r2SCAN+rVV10 gives InAlTe₃ (Cc) a formation energy of -0.47 eV/atom.
r2SCAN meta-GGA predicts that BaNiS2 (Cmcm) has a formation energy of -1.40 eV/atom.
r2SCAN meta-GGA predicts that Sr₂IrNbO₆ (P2₁/c) has a formation energy of -2.62 eV/atom.
r2SCAN meta-GGA gives AlCrVS4 (Pmc21) a formation energy of -1.17 eV/atom.
r2SCAN meta-GGA gives Ga₂(BO₃)F₃ (P2₁2₁2) a formation energy of -2.60 eV/atom.
r2SCAN meta-GGA gives Cd₂ZrSnO₆ (R3) a formation energy of -2.17 eV/atom.
DFT (PBE) predicts that Cu₂TeS₃ (Cc) has a formation energy of -0.08 eV/atom.
r2SCAN meta-GGA predicts that HfNi₂Si₂ (I4/mmm) has a formation energy of -0.77 eV/atom.
r2SCAN meta-GGA gives NaCuTe (F4̄3m) a formation energy of -0.51 eV/atom.
r2SCAN meta-GGA predicts that Cs₂(OH)₂·H₂O (C2) has a formation energy of -1.32 eV/atom.
r2SCAN meta-GGA predicts that EuPSe3 (P21/c) has a formation energy of -1.11 eV/atom.
DFT (PBE) gives Zn2Al3F13 (R-3m) a formation energy of -3.07 eV/atom.
HSE06 hybrid DFT predicts that NaBiTc₂O₆ (R32) has a formation energy of -1.47 eV/atom.
r2SCAN meta-GGA predicts that Ca₃CuO₂F₄ (P4/mmm) has a formation energy of -3.34 eV/atom.
HSE06 hybrid DFT gives LaCuCdAs2 (P3m1) a formation energy of -0.83 eV/atom.
r2SCAN+rVV10 gives MnBO₃ (R3̄) a formation energy of -2.36 eV/atom.
r2SCAN meta-GGA gives PbHfS₃ (Pnma) a formation energy of -1.36 eV/atom.
r2SCAN meta-GGA predicts that NaCuTiF7 (Imma) has a formation energy of -3.01 eV/atom.
DFT (PBE) gives YFe₃Rh₂ (P6/mmm) a formation energy of -0.21 eV/atom.
r2SCAN meta-GGA gives LaTiTaO6 (Cc) a formation energy of -3.45 eV/atom.
r2SCAN+rVV10 gives NaGeN (P63mc) a formation energy of -0.27 eV/atom.
DFT (PBE) predicts that Rh₂Ga₂Ge (P4̄c2) has a formation energy of -0.54 eV/atom.
DFT (PBE) gives Pr₅Fe₂B₆ (R3̄m) (without spin polarization) a formation energy of -0.35 eV/atom.
DFT (PBE) predicts that perovskite CoInO₃ (Pnma) has a formation energy of -1.18 eV/atom.